According to PBE, Ta3Si2Ge4 (C2) (remark: doubtful: it includes the strain energy of another functional's geometry) has a formation energy referenced to the P6222 phases of TaSi2 and TaGe2 of 21.58 meV/atom.
At the PBE level, Ta3SiGe5 (C2) (remark: doubtful: it includes the strain energy of another functional's geometry) shows a formation energy referenced to the P6222 phases of TaSi2 and TaGe2 of 12.69 meV/atom.